According to r2SCAN+rVV10, La6Ir2O [P21/c] has a ΔEf of -1.11 eV/atom.
At the r²SCAN level, tetragonal Pd5PtSi [P4/mmm] shows a ΔEf of -0.35 eV/atom.